Formula & Space group & Case & Theory & Remark & Result \\
\hline
SiHCl3 adsorbed on Si-terminated tetragonal WSi2(112) precovered with 9.6 CO per nm² & - & 1.24 nm² cell & optB88-vdW//rev-vdW-DF2 & the same calculation in rev-vdW-DF2 missed its lab check on clean surfaces; the surface itself rearranges; the layer rearranges into a lower form than its reference; the layer has a lower arrangement that the search missed; the search may have missed a lower arrangement of the layer; may include a further rebuilding of the surface; the layer is metastable & energy of adsorption (negative = exothermic) -0.61 eV; change in adsorption energy relative to the clean surface (positive = weaker binding) -0.11 eV \\
α-cristobalite SiO2(101) with 4.9 single silanols per nm² & - & band of the C-H stretch of CH3 bonded to N (mixed with the antisymmetric C-H stretch of CH3 bonded to N; the higher in wavenumber of 2 such; one mode per cell) at the reacting site after the step La-O-H* + Hf(NMe2)4 → La-O-Hf(NMe2)3* + HNMe2 (earlier: LaCp3 binds at O-H and loses Cp as CpH, then H2O replaces the grafted group's Cp with OH, releasing CpH (twice)), 1.6 nm² cell & DFT (PBEsol) & such values missed their lab check in r2SCAN+rVV10; another conformer than in r2SCAN+rVV10; other bonds also changed, which the equation doesn't show; the product may have lower forms & harmonic normal-mode frequency 2898 1/cm \\
silicon & Fd$\bar{3}$m & Mg_Si at the 60° perfect dislocation, Burgers vector 1/2⟨110⟩, line along ⟨110⟩, glide plane (111), core structure: glide set, with a 5/7 ring and its core atoms paired along the line, one defect per 15.4 Å of line & dielectric-dependent r²SCAN hybrid on r²SCAN geometries & the same calculation in r2SCAN missed its lab check & segregation energy from the bulk (charge state -1) to the dislocation core (charge state 0), Fermi level at mid-gap, sign chosen so that positive means attraction 1.74 eV \\
gaseous Ni(EtCp)F & - & name: (ethylcyclopentadienyl)fluoronickel & binary-encounter-Bethe (BEB) theory on G0W0 levels//ωB97X-D3(BJ) & not checked against measurements & Maxwellian-averaged ionization rate coefficient at an electron temperature of 2 eV 4.5e-16 m³/s; Maxwellian-averaged ionization rate coefficient at an electron temperature of 3 eV 3.6e-15 m³/s; Maxwellian-averaged ionization rate coefficient at an electron temperature of 5 eV 2.3e-14 m³/s; Maxwellian-averaged ionization rate coefficient at an electron temperature of 10 eV 1.3e-13 m³/s \\
reaction SiH$_3$Cl* → SiH$_2$Cl* + H* on Si-terminated IrSi(011) (axes b < a < c) precovered with 5.1 F per nm² & - & 1.57 nm² of surface per periodic cell & rev-vdW-DF2 & - & TS Si···H distance (bond cleavage) 1.65 Å; imaginary frequency of the transition state (magnitude, rigid slab) 18 1/cm; net QTAIM charge on the adsorbate in the transition state 0.21 e; ZPE(TS) − ZPE(reactant state) 0.02 eV \\
sapphire (alumina) & - & W$_{\mathrm{i}}$ defect, spin magnetic moments of 0 and 1 μB in charge states +6 and +5, respectively, metastable in charge state +5 & HISS & the same atoms are lower as another defect; one charge is never the lowest (negative U); an unsure charge correction; such values missed their lab check & relaxation energy in charge state +6, from the equilibrium geometry of charge state +5 1.23 eV; dimensionless Huang–Rhys coupling constant S for the defect relaxing in charge state +6 from its charge +5 geometry 14; effective phonon frequency ħΩ for charge state +6 in the +6/+5 configuration coordinate diagram 78 meV; relaxation energy in charge state +5, from the equilibrium geometry of charge state +6 1.25 eV; dimensionless Huang–Rhys coupling constant S for the defect relaxing in charge state +5 from its charge +6 geometry 15; effective phonon frequency ħΩ for charge state +5 in the +6/+5 configuration coordinate diagram 77 meV \\
HCl-assisted aqueous H$_2$O$_2$ oxidation of Si-H in the Si(SiH$_3$)$_2$F-H model cluster of silicon & - & microsolvated by 3 additional waters, 1 M etchant with its components preassociated, oxidation via a stepwise route & ωB97M-V/C-PCM//B3LYP-D4 & this method missed its lab check; the change with temperature is unreliable & base-10 logarithm of the per-bond Eyring rate in s⁻¹ at 80 °C and a pre-associated etchant concentration of 1 mol L⁻¹ -6.8 \\
clean GaAs(111)B-2×2 & - & reaction CBr4(g) → CBr3* + Br* (dissociative adsorption) at two atoms of one trimer (bare As and bare As), 1.66 nm² cell & r²SCAN+rVV10 & - & product-state bond length of the newly formed C–As bond 2.01 Å; product-state bond length of the newly formed Br–As bond 2.41 Å \\
non-crystalline In–Ga–Zn oxide with [In]:[Ga]:[Zn] = 1:1:4 & - & O atom (bonded to 1 In, 1 Ga and 1 Zn; 3.28 Å from the defect) at an O vacancy holding one H (charge -1; as H on metal; the missing O was bonded to 1 In and 3 Zn; nearest metals Zn at 1.7 Å, Zn at 1.9 Å, Zn at 2.0 Å, In at 2.4 Å and Zn at 3.6 Å) & r2SCAN meta-GGA & such values missed their lab check; a learned potential made the glass; it may ionize in a larger cell; metals trap two of the electrons, and in HSE06 such forms are almost never as stable as charge +1; includes a lasting rearrangement of the glass & C_Q (e²qQ/h) of ¹⁷O 3.96 MHz; EFG asymmetry parameter η 0.27 \\
gas-phase reaction cyclo[CH2CH2CHCHCHCHCHCH] → cyclo[CCHCH2CHCHCHCHCH] + H2 & - & - & ωB97M-V//PBE0-D3(BJ) & not checked against measurements; a species has a lower, rearranged form & enthalpy of reaction at 298 K 120.0 kJ mol⁻¹ \\
niobium trialuminide & I4/mmm & D022 structure, uniaxial tension along [001] at a constant hydrostatic pressure of 8 GPa, all other stress components relaxed, stress and strain measured from the hydrostatic state & r2SCAN meta-GGA & past the first instability in r2SCAN & [100] lateral strain at a longitudinal tensile strain of 20% -1.8 %; [100] lateral strain at a longitudinal tensile strain of 22.5% -2.0 %; [100] lateral strain at a longitudinal tensile strain of 25% -2.1 %; [100] lateral strain at a longitudinal tensile strain of 27.5% -2.3 %; [100] lateral strain at a longitudinal tensile strain of 30% -2.4 %; [100] lateral strain at a longitudinal tensile strain of 32.5% -2.5 % \\
TiN(001)/m-ZrO$_2$(010)/TiN(001) stack with 5.5 extra O atoms per nm² & - & added O atom (bonded to 5 Ti at 2.07 to 2.31 Å; in the electrode's outer plane) at O on N's site (in the electrode's outer plane) in a stack & r²SCAN ΔSCF & atoms' shifts narrowly missed their lab check; one small model of the interface; the oxide's binding energies are probably too high & Fermi-level-referenced O 1s binding energy (calibrated with one measured line) 530.53 eV \\
rutile tin dioxide & P4$_2$/mnm & Y$_{\mathrm{Sn}}$ defect, charge 0, spin 1/2, about Cs symmetry, nucleus: Sn with 6 O at 2.06 to 2.08 Å, 3.63 Å from the atom with the most spin & DD-PBE0 on HSE06 geometries & - & integrated spin magnetization in the atom's Voronoi volume 0.000 electrons \\
bixbyite indium oxide & - & Rh$_{\mathrm{In}}$ defect, In site type: 6 × O at mean 2.18 Å, spin polarization 1 μB at q = +1 and 0 μB at q = 0 & DD-r²SCAN & the host also self-traps holes; such values missed their lab check & emission FWHM at 0 K for hole capture in charge state 0 0.44 eV \\
diamond (carbon) & - & Ni$_{\mathrm{C}}$ defect, charge -1, spin 3/2, about Td symmetry, nucleus: C with 4 C at 1.52 to 1.55 Å, 3.92 Å from the atom with the most spin, mean of 12 alike & HSE06 hybrid DFT & - & ¹³C Fermi contact term a 7.99 MHz; axial component b of the carbon-13 hyperfine tensor (A∥ = a + 2b) 1.03 MHz; integrated spin magnetization in the atom's Voronoi volume 0.021 electrons; integrated s spin density inside the atomic PAW sphere 0.003 electrons; local p-channel spin population (PAW-sphere projection) 0.013 electrons \\
4H-SiC:Cd (P63mc, 1.56% of C sites, [Cd] = 7.6×10²⁰ cm⁻³) & - & uncharged dopants in a regular array, each on a hexagonal site next to 4 silicon atoms, r2SCAN lattice as before doping, 3m symmetry at the dopant, SOC ignored & HSE06 on r²SCAN geometries & not checked against measurements & computed mean energy of the lowest minority-spin impurity band in the gap above the valence band edge 1.92 eV; computed bottom of the lowest-lying minority-spin impurity band within the bandgap, relative to the VBM 1.83 eV; computed upper edge of the lowest impurity band for minority spin in the forbidden gap relative to the valence-band top 1.93 eV; filling of the lowest minority-spin impurity-derived band between the VBM and CBM 100 %; localisation on the Cd atom of the lowest minority-spin in-gap impurity band 28 %; weight of the lowest minority-spin in-gap impurity band on the atoms neighboring Cd 30 % \\
single C-for-Ti substitution 0.4 Å under the mixed Si–Ti termination of TiSi(210) & - & cell axes ordered b < c < a, C displaced from the lattice site after relaxation & RPBE on rescaled rev-vdW-DF2 geometries & the same calculation in rev-vdW-DF2 missed its lab check on pure metals & formation energy of substitutional C at the Ti site with respect to CH$_4$(g) − 2 H$_2$(g) and Ti(s) 4.68 eV; segregation energy ΔE$_{seg}$ referenced to a like site 5.1 Å beneath the surface (negative values favour this site) -1.22 eV \\
amorphous Si$_3$N$_4$ with 4.3 NH$_2$/nm² and 4.3 NH/nm² & - & band of the C-H stretch of CH3 bonded to N (the highest in wavenumber of 3 such; 2 modes per cell) at the reacting site after the step N-H* + Hf(NMe2)4 → N-Hf(NMe2)3* + HNMe2, cell covering 1.2 square nanometres & DFT (PBEsol) & not checked against measurements; one small patch, and a learned potential made the glass; the product may have lower forms & per-cell infrared absorption intensity for light polarized normal to the surface 4.7 km/mol \\
zircon-type hafnium silicate & - & nearest-neighbor B$_{\mathrm{Si}}$–P$_{\mathrm{Si}}$ pair, charge -1, spin 1/2, about C1 symmetry, nucleus: B with 4 O at 1.50 to 1.51 Å, part of the defect, 3.79 Å from the atom with the most spin & r²SCAN on HSE06 geometries & this charge is never the stable one; in a test radical the isotropic part was over 25% off the all-electron value & isotropic ¹¹B hyperfine coupling constant -0.07 MHz; axial part b of the boron-11 hyperfine tensor (where A∥ = a + 2b) 0.29 MHz \\
baddeleyite-type hafnium oxide & - & nearest-neighbor S$_{\mathrm{O}}$–Vac$_{\mathrm{O}}$ pair, charge -1, spin 1/2, on the O site with 3 Hf at a mean 2.08 Å and the O site with 3 Hf at a mean 2.08 Å, about C1 symmetry, nucleus: Hf with 5 O at 2.12 to 2.37 Å and 1 S at 2.37 Å, with the most spin & r²SCAN on HSE06 geometries & hardly checked against measurements for such a metal; this charge is never the stable one; the orbital term is left out, and may be large; the isotropic part lacks core polarization & isotropic hyperfine coupling constant of ¹⁷⁷Hf 19.8 MHz; axial part (A∥ − A$_{iso}$)/2 of the ¹⁷⁷Hf hyperfine tensor -5.83 MHz \\
diffusion of Si along the coincidence interface between Ir(111) and N-terminated TiN(111) & - & lattices matched 16:13 by surface cells, in-plane rotation 13.9°, TiN lattice strained to fit by 0.8% and 0.8% & DFT (PBEsol) & the same calculation in r2SCAN missed its lab check; an idealized interface & E$_{seg}$ relative to the most stable bulk Ir site (negative = bound) -1.34 eV \\
beta-Ga2O3 & C2/m & C on O's site next to interstitial Ga, in its lowest form at each charge & HSE06 hybrid DFT & not checked against measurements & lowest eigenvalue of the elastic dipole tensor in charge state +1, with the Fermi level at the VBM (positive for lattice expansion) 17.9 eV; middle of the three eigenvalues of the elastic dipole P, charge state q = +1, Fermi level pinned at the VBM, P > 0 for expansion 24.1 eV; maximum eigenvalue of the elastic dipole tensor P$_{ij}$ for q = +1 and E$_F$ = E$_{VBM}$ (positive = expansive) 28.6 eV \\
Si$_{30}$B$_8$O$_{72}$ glass (a borosilicate with cation ratio B:Si = 4:15) & - & one triplet O2 molecule, at one cell's bottleneck, in a ring of 6 Si, 2 B and 8 O atoms, centred 2.05 Å from the nearest atom of the undisturbed glass, closest contact O to O 2.43 Å & r²SCAN+rVV10 & the glass is a bond-switching model; the search can miss sites where the gas takes an electron or reacts & jump length across the barrier 4.9 Å; largest net host-atom displacement for the hop across the barrier 0.4 Å; E$_{TS}$ − E(shallower site) for that single hop at coarser settings 0.25 eV; E$_m$ of that single hop from its lower-energy site (coarser settings) 0.99 eV \\
zinc selenide & - & nearest-neighbor H$_{\mathrm{i}}$–H$_{\mathrm{i}}$ pair, charge 0, D2d symmetry, local vibrational mode: the 3rd highest of 3, mainly a rattling of the whole H2 molecule & r2SCAN meta-GGA & - & mode frequency (harmonic) 600 1/cm; ω$_{harm}$ (64-site cell, 1 k-point) 607 1/cm; harmonic LVM frequency ω after D substitution of both H atoms in the defect 428 1/cm \\